Relaxed structures from a DFT study of these cases:
- an As vacancy with added 2 H near the interface of Al2O3 on cation-terminated In0.5Ga0.5As(001)
- an As vacancy near the interface of Al2O3 on cation-terminated In0.5Ga0.5As(001)

They can include metastable forms and reference structures, such as a clean host or a free molecule. Learned potentials proposed many of the starting structures, and made any amorphous part.

A periodic cell (Al58As47Ga28H4In28O98, net moment 1 μB), relaxed in HSE06:
263
Lattice="11.849 0 0 0 11.7451 0 0.4268 0.5867 31.418" pbc="T T T"
In 6.494 5.655 0.023
In 0.499 0.111 0.08
Ga 9.072 3.146 0.075
O 7.861 10.589 0.137
Ga 2.663 3.321 0.245
In 11.413 6.612 0.273
In 6.136 0.058 0.479
Ga 2.914 9.164 0.832
Ga 8.963 9.274 0.848
As 4.395 4.738 1.525
As 7.651 1.816 1.657
As 10.256 4.708 1.652
As 1.691 1.677 1.836
As 1.543 7.474 1.819
As 7.527 7.465 1.755
As 10.558 10.774 1.874
As 4.427 10.615 2.009
In 0.049 3.224 3.123
In 5.938 3.27 3.086
Ga 9.035 0.369 3.218
Ga 3.107 6.088 3.184
Ga 8.893 6.073 3.245
In 6.004 8.961 3.296
In 0.09 9.118 3.316
Ga 3.019 0.343 3.4
As 1.694 4.641 4.626
As 7.648 10.541 4.617
As 4.482 1.795 4.718
As 10.325 1.834 4.715
As 7.531 4.629 4.698
As 4.346 7.584 4.736
As 10.313 7.572 4.672
As 1.69 10.544 4.797
In 6.059 0.243 6.132
Ga 3.049 3.22 6.149
In 0.111 6.131 6.118
Ga 8.972 9.075 6.13
In 11.9 0.309 6.169
Ga 8.936 3.224 6.189
In 5.988 6.132 6.177
Ga 3.037 9.073 6.233
As 7.605 1.722 7.65
As 1.679 1.764 7.619
As 4.4 4.662 7.642
As 10.352 4.68 7.61
As 7.595 7.626 7.613
As 10.321 10.544 7.616
As 4.443 10.553 7.627
As 1.657 7.595 7.656
Ga 3.055 0.285 9.062
Ga 8.981 0.259 9.112
In 5.998 3.193 9.11
In 11.923 3.208 9.112
Ga 3.034 6.117 9.1
Ga 8.988 6.154 9.058
In 6.004 9.072 9.112
In 11.901 9.084 9.104
As 7.635 4.678 10.525
As 1.656 10.597 10.518
As 4.401 1.726 10.575
As 10.359 1.718 10.595
As 1.667 4.675 10.587
As 4.415 7.563 10.554
As 10.345 7.572 10.57
As 7.599 10.543 10.571
Ga 2.987 9.061 11.91
In 6.041 0.302 12.044
Ga 3.028 3.192 12.036
Ga 8.996 3.233 12.023
In 6.054 6.116 12.026
Ga 8.958 9.041 12
In 11.991 0.306 12.104
In 11.944 6.132 12.094
As 4.371 10.493 13.338
As 10.361 10.482 13.43
As 7.61 1.82 13.509
As 4.451 4.625 13.469
As 7.632 7.571 13.512
As 1.649 7.714 13.49
As 1.674 1.839 13.63
As 10.366 4.636 13.564
Ga 3.112 6.208 14.774
In 5.944 9.075 14.831
Ga 3.026 11.886 14.828
Ga 9.027 12.005 14.807
Ga 9.047 6.143 15.039
In 5.985 3.23 15.073
In 11.724 8.95 15.067
In 11.856 3.223 15.226
H 2.197 5.413 15.808
As 7.604 10.571 16.144
As 4.669 1.271 16.312
As 4.5 7.527 16.341
As 1.573 10.559 16.298
As 10.328 1.492 16.502
As 7.699 4.555 16.533
H 0.687 4.171 16.611
As 10.448 7.331 16.699
Ga 2.893 8.917 17.528
Ga 8.83 8.981 17.479
In 6.431 6.447 17.761
In 0.363 0.387 18.029
Ga 8.915 2.814 18.005
In 1.746 5.531 17.982
In 6.481 11.914 18.065
Ga 3.448 1.871 18.213
O 1.548 7.679 18.151
O 7.359 8.174 18.403
O 1.641 1.992 18.642
O 7.891 1.487 18.944
O 4.4 3.233 19.039
H 9.695 3.679 19.03
O 3.328 9.871 18.958
O 8.767 10.161 19.064
O 3.401 5.908 19.489
Al 0.862 8.204 19.649
O 4.075 0.791 19.653
O 0.85 4.579 19.743
O 5.942 10.519 19.7
Al 4.663 4.748 19.81
O 6.079 5.818 19.77
O 11.302 9.198 19.805
Al 7.276 9.33 19.755
O 11.665 11.655 19.971
Al 1.218 2.899 20.106
Al 10.161 10.62 20.117
Al 4.139 10.811 20.106
Al 4.435 2.239 20.741
O 11.827 7.011 20.656
Al 8.032 1.45 20.766
O 11.513 2.467 20.817
O 2.235 8.264 20.811
O 6.305 2.168 20.954
Al 3.139 6.798 20.968
O 9.602 0.497 21.102
O 2.652 2.912 21.156
Al 0.493 5.473 21.2
O 7.178 8.234 21.192
Al 6.233 6.7 21.333
O 4.812 4.015 21.431
Al 10.903 8.382 21.443
O 8.595 3.084 21.504
O 9.515 9.608 21.464
Al 11.461 0.795 21.6
O 3.239 10.587 21.74
Al 10.33 3.253 21.929
Al 6.779 3.666 21.944
O 4.583 6.922 21.934
O 2.162 5.646 21.951
O 7.402 11.916 21.966
O 4.369 1.108 22.232
O 10.967 4.903 22.172
O 6.974 5.44 22.346
Al 2.16 9.236 22.318
O 1.278 0.904 22.382
Al 3.079 4.096 22.469
O 9.826 7.405 22.494
Al 8.426 8.586 22.535
O 0.34 9.092 22.494
Al 6.048 1.053 22.671
Al 9.024 11.475 22.811
Al 2.884 12.026 22.846
O 10.895 11.446 23.014
O 11.049 2.348 23.265
O 6.573 2.683 23.391
Al 10.297 6.014 23.448
O 2.867 8.097 23.531
O 1.617 3.761 23.613
O 4.168 4.775 23.706
O 8.553 9.973 23.71
Al 1.069 2.058 23.776
Al 3.8 6.573 23.8
Al 11.863 10.261 23.807
O 7.573 7.704 23.862
O 8.898 1.161 23.959
Al 7.313 5.992 24.034
O 1.855 10.368 23.988
O 8.977 5.185 24.234
O 2.82 1.288 24.355
O 11.751 6.365 24.409
O 6.24 12.2 24.422
Al 7.402 1.766 24.621
Al 1.184 5.122 24.726
O 5.262 6.829 24.733
Al 10.346 1.708 24.916
Al 2.425 8.982 25.003
Al 8.18 8.953 25.128
O 12.12 1.463 25.23
Al 5.059 4.69 25.244
O 6.819 4.813 25.243
O 2.624 5.974 25.228
O 11.056 9.587 25.216
O 6.372 9.566 25.425
O 9.485 7.598 25.555
Al 8.562 4.164 25.723
Al 11.412 7.793 25.676
O 10.267 3.388 25.797
Al 3.715 1.489 25.883
Al 5.41 8.174 25.891
Al 6.117 11.242 25.906
O 4.634 3.062 25.965
O 7.872 2.543 26.065
O 1.268 8.338 26.138
O 3.735 8.789 26.14
O 9.776 0.532 26.303
O 1.049 4.335 26.311
O 4.612 11.853 26.56
O 8.62 9.732 26.699
Al 10.313 10.534 26.688
Al 0.765 1.075 26.839
O 4.533 5.391 26.893
Al 2.63 5.138 27.01
O 11.16 6.604 27.039
O 2.417 1.515 27.124
Al 11.443 3.691 27.104
Al 9.394 6.686 27.057
O 6.6 7.49 27.069
O 12.119 11.202 27.051
O 6.98 12.087 27.246
O 8.732 5.083 27.253
Al 8.49 1.324 27.401
Al 2.618 8.139 27.533
Al 4.856 3.7 27.73
O 11.576 2.092 27.876
O 1.936 6.502 27.952
Al 7.657 8.869 28.036
Al 5.611 6.363 28.108
O 3.108 3.847 28.202
O 10.849 9.479 28.201
O 4.191 7.614 28.335
Al 12.132 6.242 28.436
O 6.09 9.724 28.44
Al 5.436 12.17 28.374
O 4.921 2.142 28.484
O 8.754 2.72 28.533
O 6.262 4.655 28.458
O 8.882 7.496 28.47
O 1.993 9.559 28.641
Al 0.396 10.431 28.599
Al 7.999 4.266 28.72
O 11.775 4.53 28.687
Al 3.092 1.99 28.76
O 9.261 12.114 28.867
O 3.733 11.938 29.148
Al 10.639 1.394 29.251
Al 5.202 8.585 29.401
Al 10.014 8.506 29.454
O 8.472 9.547 29.502
O 6.158 7.123 29.743
O 11.467 7.22 29.672
Al 3.046 10.498 29.737
O 11.803 11.774 29.719
Al 8.082 11.195 29.792
O 1.725 2.153 29.915
O 6.524 12.057 29.852
Al 0.646 3.559 30.026
O 8.3 4.782 30.44
O 10.896 2.698 30.555
O 4.182 9.388 30.555
H 4.127 3.26 30.683
O 1.496 4.662 31.076
O 10.443 8.802 31.184
O 2.154 10.782 31.222

A periodic cell (Al58As47Ga28H4In28O98, net moment 1 μB), relaxed in HSE06:
263
Lattice="11.849 0 0 0 11.7451 0 0.4268 0.5867 31.418" pbc="T T T"
In 6.496 5.643 0.026
In 0.487 0.119 0.062
Ga 9.082 3.147 0.083
O 7.863 10.588 0.121
Ga 2.656 3.322 0.246
In 11.42 6.608 0.271
In 6.143 0.058 0.467
Ga 2.911 9.177 0.828
Ga 8.963 9.274 0.839
As 4.387 4.741 1.538
As 7.647 1.82 1.663
As 10.254 4.717 1.663
As 1.675 1.682 1.837
As 1.54 7.488 1.824
As 7.521 7.472 1.758
As 10.55 10.782 1.875
As 4.426 10.628 2.007
In 0.044 3.233 3.139
In 5.933 3.273 3.097
Ga 9.028 0.376 3.228
Ga 3.099 6.102 3.196
Ga 8.885 6.085 3.254
In 5.997 8.972 3.303
In 0.081 9.13 3.323
Ga 3.012 0.354 3.403
As 1.679 4.661 4.649
As 7.633 10.556 4.637
As 4.468 1.807 4.734
As 10.312 1.849 4.73
As 7.52 4.643 4.711
As 10.301 7.589 4.688
As 4.335 7.603 4.752
As 1.68 10.559 4.807
In 0.091 6.153 6.148
Ga 8.958 9.092 6.15
In 6.042 0.258 6.159
In 11.891 0.326 6.184
Ga 3.038 3.237 6.169
Ga 8.922 3.241 6.208
In 5.973 6.146 6.192
Ga 3.023 9.093 6.254
As 1.667 1.781 7.643
As 10.325 4.704 7.642
As 7.574 7.645 7.633
As 10.307 10.568 7.635
As 7.585 1.747 7.678
As 4.383 4.685 7.668
As 1.637 7.624 7.688
As 4.422 10.572 7.662
Ga 3.036 0.307 9.104
Ga 8.967 0.282 9.135
In 5.979 3.22 9.145
In 11.913 3.234 9.129
Ga 3.013 6.14 9.131
Ga 8.952 6.179 9.095
In 5.983 9.085 9.143
In 11.889 9.127 9.141
As 10.352 1.746 10.615
As 4.379 1.755 10.619
As 1.649 4.696 10.62
As 7.588 4.718 10.583
As 4.387 7.586 10.598
As 10.32 7.61 10.591
As 1.631 10.64 10.584
As 7.58 10.566 10.592
Ga 8.989 3.261 12.032
Ga 2.969 9.086 11.963
Ga 8.934 9.072 12.03
In 6.026 0.32 12.073
Ga 2.996 3.209 12.091
In 5.976 6.13 12.114
In 11.917 6.168 12.104
In 11.977 0.379 12.179
As 4.343 10.538 13.387
As 7.623 1.839 13.509
As 7.594 7.608 13.545
As 1.62 7.711 13.541
As 10.338 10.525 13.463
As 4.362 4.627 13.584
As 10.35 4.675 13.579
As 1.638 1.931 13.744
Ga 9.051 0.33 14.852
Ga 2.981 6.18 14.943
In 5.911 9.106 14.872
Ga 3.017 11.946 14.89
Ga 8.992 6.142 15.035
In 5.981 3.183 15.074
In 11.729 9.009 15.077
In 11.88 3.476 15.388
As 7.589 10.636 16.164
As 1.599 10.549 16.342
As 4.625 1.329 16.402
As 4.496 7.494 16.369
As 10.388 1.596 16.534
As 7.668 4.564 16.538
As 10.397 7.379 16.665
H 2.871 4.23 17.092
In 0.972 5.562 17.438
Ga 8.803 9.034 17.503
Ga 2.877 8.831 17.551
Ga 3.301 2.837 17.683
In 6.427 6.455 17.809
In 0.419 0.429 18.026
Ga 8.91 2.857 18.026
O 1.492 7.602 18.103
In 6.437 11.974 18.087
O 7.345 8.207 18.416
O 1.793 2.004 18.597
O 7.908 1.498 18.937
O 3.335 9.776 18.987
O 4.503 3.193 19.058
H 9.66 3.749 19.053
O 8.782 10.181 19.085
H 3.169 0.842 19.206
O 0.843 4.612 19.541
O 3.528 5.926 19.459
Al 0.859 8.16 19.617
O 3.969 0.67 19.729
O 5.94 10.527 19.735
Al 4.718 4.753 19.809
O 6.18 5.78 19.804
O 11.335 9.212 19.802
Al 7.291 9.352 19.783
Al 1.254 2.951 20.005
O 11.706 11.68 19.962
Al 10.201 10.636 20.12
Al 4.157 10.665 20.165
O 11.777 6.992 20.596
Al 4.417 2.232 20.7
Al 8.051 1.436 20.757
O 11.568 2.493 20.755
O 2.213 8.211 20.801
O 6.297 2.11 20.933
Al 3.168 6.759 20.902
O 9.636 0.506 21.09
O 2.659 2.933 21.099
Al 0.502 5.45 21.059
O 7.184 8.24 21.204
O 4.846 3.986 21.426
Al 6.245 6.696 21.351
Al 10.907 8.371 21.422
O 8.601 3.073 21.474
O 9.531 9.609 21.46
Al 11.497 0.827 21.603
O 3.267 10.508 21.776
Al 10.35 3.245 21.867
Al 6.762 3.651 21.917
O 2.147 5.605 21.858
O 4.584 6.927 21.94
O 7.429 11.893 21.95
O 11 4.888 22.098
O 4.37 1.081 22.208
O 6.986 5.424 22.348
Al 2.149 9.175 22.312
O 1.321 0.89 22.364
Al 3.082 4.1 22.436
O 9.833 7.388 22.475
Al 8.443 8.577 22.537
O 0.337 9.055 22.496
Al 6.057 1.036 22.636
Al 9.049 11.457 22.796
Al 2.905 11.981 22.853
O 10.919 11.433 23
O 11.076 2.307 23.189
O 6.586 2.663 23.361
Al 10.341 5.982 23.391
O 2.851 8.068 23.54
O 1.642 3.748 23.599
O 4.171 4.783 23.678
O 8.569 9.96 23.711
Al 1.115 2.041 23.757
Al 3.819 6.575 23.778
Al 11.869 10.239 23.799
O 8.916 1.154 23.934
O 7.58 7.687 23.855
Al 7.381 5.966 24.011
O 1.855 10.353 23.983
O 9.024 5.16 24.202
O 2.841 1.269 24.347
O 11.764 6.343 24.391
O 6.255 12.183 24.397
Al 7.415 1.753 24.594
Al 1.202 5.105 24.714
O 5.247 6.817 24.757
Al 10.366 1.69 24.879
Al 2.425 8.972 25.004
Al 8.184 8.938 25.128
O 12.137 1.46 25.201
Al 5.072 4.731 25.227
O 6.847 4.815 25.224
O 2.64 5.952 25.229
O 11.061 9.569 25.209
O 6.376 9.553 25.422
O 9.484 7.584 25.555
Al 8.586 4.146 25.701
Al 11.415 7.772 25.663
O 10.286 3.368 25.76
Al 3.732 1.5 25.872
O 4.644 3.08 25.943
Al 5.408 8.166 25.904
Al 6.123 11.236 25.886
O 7.884 2.529 26.044
O 1.269 8.323 26.136
O 3.735 8.795 26.142
O 9.79 0.517 26.274
O 1.056 4.325 26.301
O 4.624 11.857 26.545
O 8.627 9.721 26.697
Al 10.322 10.52 26.679
Al 0.771 1.073 26.819
O 4.551 5.394 26.9
Al 2.64 5.135 26.999
O 11.168 6.592 27.031
O 12.127 11.199 27.039
O 2.424 1.517 27.107
Al 11.447 3.686 27.085
Al 9.403 6.673 27.055
O 6.61 7.486 27.076
O 8.761 5.059 27.238
O 6.988 12.077 27.229
Al 8.504 1.304 27.371
Al 2.619 8.137 27.533
Al 4.871 3.7 27.71
O 11.581 2.088 27.855
O 1.945 6.495 27.951
Al 7.666 8.856 28.034
Al 5.624 6.355 28.112
O 3.121 3.844 28.19
O 10.857 9.476 28.199
O 4.199 7.617 28.33
O 6.29 4.641 28.445
Al 12.14 6.235 28.43
O 6.105 9.718 28.45
Al 5.442 12.169 28.357
O 4.929 2.141 28.463
O 8.808 2.701 28.515
O 8.892 7.48 28.47
O 1.992 9.562 28.64
Al 0.395 10.442 28.595
Al 3.098 1.993 28.743
Al 8.026 4.246 28.708
O 11.779 4.523 28.674
O 9.26 12.092 28.839
O 3.74 11.938 29.133
Al 10.611 1.416 29.225
Al 5.206 8.581 29.405
Al 10.024 8.498 29.45
O 8.48 9.533 29.502
O 6.154 7.111 29.75
O 11.475 7.211 29.67
Al 3.05 10.502 29.73
O 11.79 11.789 29.706
Al 8.081 11.183 29.774
O 6.53 12.062 29.838
O 1.735 2.156 29.905
Al 0.649 3.557 30.014
O 8.311 4.764 30.433
O 10.897 2.701 30.55
O 4.182 9.39 30.554
H 4.129 3.27 30.689
O 1.491 4.663 31.07
O 10.449 8.797 31.183
O 2.156 10.797 31.213

A periodic cell (Al58As47Ga28H4In28O98, charge -1), relaxed in HSE06:
263
Lattice="11.849 0 0 0 11.7451 0 0.4268 0.5867 31.418" pbc="T T T"
In 6.508 5.638 0.031
In 0.498 0.111 0.072
Ga 9.09 3.14 0.086
O 7.854 10.576 0.131
Ga 2.667 3.32 0.251
In 11.427 6.601 0.277
In 6.14 0.057 0.469
Ga 2.918 9.172 0.835
Ga 8.964 9.266 0.842
As 4.387 4.75 1.527
As 7.642 1.821 1.654
As 10.251 4.715 1.661
As 1.673 1.684 1.835
As 1.539 7.489 1.823
As 7.517 7.471 1.754
As 10.545 10.783 1.868
As 4.421 10.634 2.007
In 11.885 3.23 3.133
In 5.924 3.277 3.085
Ga 9.019 0.377 3.217
Ga 3.096 6.104 3.188
Ga 8.879 6.085 3.248
In 5.991 8.973 3.294
In 0.074 9.131 3.315
Ga 3.002 0.358 3.4
As 1.668 4.668 4.626
As 7.62 10.564 4.617
As 4.453 1.819 4.716
As 10.296 1.852 4.715
As 7.505 4.649 4.694
As 4.322 7.609 4.735
As 10.289 7.594 4.669
As 1.665 10.567 4.793
In 6.024 0.267 6.135
Ga 3.02 3.251 6.149
In 11.927 6.154 6.124
Ga 8.943 9.1 6.129
In 11.872 0.33 6.172
Ga 8.903 3.246 6.19
In 5.959 6.153 6.178
Ga 3.006 9.101 6.236
As 1.64 1.803 7.61
As 7.557 1.759 7.647
As 4.358 4.7 7.641
As 10.305 4.714 7.608
As 7.557 7.661 7.603
As 4.397 10.592 7.628
As 10.281 10.574 7.611
As 1.614 7.632 7.653
Ga 3.004 0.332 9.068
Ga 8.931 0.293 9.106
In 5.946 3.229 9.118
In 11.88 3.243 9.108
Ga 2.991 6.163 9.104
Ga 8.937 6.191 9.063
In 5.964 9.111 9.106
In 11.857 9.117 9.113
As 7.557 4.739 10.525
As 4.358 7.631 10.546
As 1.583 10.665 10.515
As 4.35 1.763 10.582
As 10.296 1.765 10.571
As 1.617 4.717 10.574
As 10.29 7.612 10.571
As 7.55 10.582 10.562
Ga 2.94 9.154 11.901
Ga 2.963 3.235 12.041
Ga 8.926 3.28 11.998
In 5.974 6.184 12.043
Ga 8.896 9.079 12.01
In 5.994 0.335 12.056
In 11.887 0.348 12.118
In 11.899 6.175 12.093
As 1.597 7.801 13.439
As 4.316 10.561 13.367
As 7.574 1.856 13.49
As 4.367 4.687 13.462
As 10.286 4.68 13.522
As 7.557 7.638 13.527
As 10.246 10.54 13.457
As 1.575 1.883 13.608
Ga 3.009 6.277 14.757
Ga 2.983 12.004 14.848
Ga 8.898 0.281 14.893
In 5.897 9.158 14.885
In 5.926 3.252 15.018
Ga 8.995 6.188 15.029
In 11.679 9.016 15.038
In 11.707 3.224 15.191
H 1.92 5.548 15.632
As 4.474 1.516 16.345
As 4.487 7.497 16.333
As 1.587 10.543 16.275
As 7.359 10.764 16.303
H 0.514 4.275 16.429
As 10.329 1.437 16.532
As 7.682 4.536 16.486
As 10.371 7.438 16.663
Ga 8.735 9.089 17.407
Ga 2.887 8.872 17.531
Ga 3.14 2.956 17.742
In 6.454 6.416 17.757
In 0.506 0.387 18.042
Ga 8.887 2.757 18
In 2.06 5.397 17.985
O 1.62 7.512 18.156
In 6.089 0.378 18.301
O 7.362 8.149 18.361
O 1.683 2.038 18.626
O 7.843 1.468 18.954
O 4.513 3.231 19.039
H 9.626 3.668 19.019
O 3.198 9.855 18.983
O 8.803 10.106 19.08
O 4.393 0.654 19.635
O 3.558 5.926 19.553
Al 0.929 8.126 19.635
Al 7.303 9.271 19.738
O 5.903 10.313 19.745
O 0.927 4.581 19.75
O 6.202 5.79 19.798
O 11.387 9.158 19.798
Al 4.786 4.733 19.855
O 11.706 11.634 19.956
Al 1.255 2.891 20.103
Al 10.218 10.57 20.087
Al 4.157 10.708 20.116
Al 4.463 2.161 20.631
O 11.878 6.982 20.683
Al 8.073 1.432 20.763
O 11.555 2.448 20.826
O 2.282 8.216 20.837
O 6.346 2.15 20.972
Al 3.223 6.781 21.015
O 9.645 0.476 21.095
O 2.711 2.878 21.125
Al 0.566 5.448 21.207
O 7.279 8.184 21.19
Al 6.314 6.681 21.356
Al 10.968 8.358 21.442
O 8.639 3.062 21.517
O 4.871 3.988 21.454
O 9.599 9.592 21.475
Al 11.499 0.762 21.577
O 3.254 10.561 21.757
Al 10.373 3.234 21.933
Al 6.809 3.644 21.954
O 2.238 5.617 21.975
O 4.667 6.918 21.981
O 7.439 11.903 21.968
O 4.384 1.115 22.225
O 11.03 4.878 22.177
Al 2.19 9.208 22.329
O 1.31 0.886 22.38
O 7.034 5.411 22.369
Al 3.163 4.046 22.456
O 9.886 7.384 22.507
Al 8.493 8.564 22.531
O 0.38 9.071 22.512
Al 6.07 1.053 22.642
Al 9.064 11.455 22.795
Al 2.923 12.022 22.835
O 10.936 11.439 23.021
O 11.084 2.349 23.286
O 6.608 2.669 23.404
Al 10.357 5.984 23.44
O 2.905 8.072 23.546
O 1.675 3.729 23.608
O 4.216 4.752 23.72
O 8.593 9.953 23.707
Al 1.097 2.037 23.773
Al 3.845 6.547 23.803
Al 11.898 10.246 23.814
O 7.613 7.684 23.861
O 8.934 1.132 23.964
Al 7.387 5.967 24.039
O 1.88 10.344 24.014
O 9.039 5.164 24.246
O 2.849 1.264 24.36
O 11.799 6.339 24.418
O 6.261 12.181 24.413
Al 7.434 1.736 24.613
Al 1.236 5.09 24.716
O 5.285 6.804 24.77
Al 10.381 1.685 24.911
Al 2.455 8.961 25.012
Al 8.211 8.937 25.123
O 12.153 1.441 25.235
O 2.664 5.947 25.242
O 11.087 9.567 25.224
Al 5.106 4.693 25.254
O 6.871 4.807 25.258
O 6.399 9.548 25.431
O 9.514 7.581 25.564
Al 8.601 4.138 25.727
Al 11.445 7.769 25.675
O 10.296 3.359 25.807
Al 3.743 1.483 25.878
Al 5.434 8.159 25.904
Al 6.137 11.23 25.895
O 4.668 3.056 25.975
O 7.9 2.517 26.066
O 1.298 8.315 26.149
O 3.762 8.779 26.158
O 9.808 0.51 26.309
O 1.082 4.314 26.309
O 4.638 11.845 26.564
O 8.645 9.713 26.702
Al 10.342 10.512 26.688
Al 0.793 1.058 26.843
O 4.568 5.378 26.913
Al 2.659 5.125 27.009
O 11.189 6.59 27.045
O 2.445 1.507 27.125
Al 11.476 3.673 27.1
Al 9.425 6.668 27.061
O 6.622 7.48 27.089
O 12.148 11.186 27.06
O 7.002 12.066 27.243
O 8.772 5.06 27.261
Al 8.514 1.298 27.391
Al 2.639 8.124 27.541
Al 4.884 3.688 27.735
O 11.607 2.079 27.882
O 1.963 6.484 27.962
Al 7.68 8.85 28.036
Al 5.636 6.348 28.122
O 3.134 3.836 28.209
O 10.87 9.467 28.212
Al 12.158 6.228 28.441
O 4.21 7.602 28.351
Al 5.451 12.159 28.363
O 4.944 2.132 28.494
O 8.809 2.696 28.538
O 6.299 4.635 28.467
O 8.907 7.476 28.474
O 6.118 9.711 28.458
Al 0.41 10.427 28.611
Al 8.036 4.244 28.721
O 11.796 4.516 28.685
O 2.007 9.546 28.653
Al 3.113 1.983 28.76
O 9.267 12.091 28.867
O 3.75 11.927 29.145
Al 10.626 1.404 29.241
Al 5.221 8.574 29.413
Al 10.033 8.491 29.457
O 8.491 9.527 29.507
O 11.488 7.205 29.678
Al 3.062 10.49 29.738
O 11.802 11.776 29.72
O 6.174 7.108 29.756
Al 8.083 11.174 29.784
O 6.532 12.05 29.845
O 1.748 2.147 29.919
Al 0.662 3.548 30.023
O 8.322 4.767 30.443
O 10.91 2.694 30.561
O 4.197 9.383 30.565
H 4.14 3.257 30.701
O 1.502 4.66 31.073
O 10.454 8.789 31.19
O 2.162 10.786 31.217
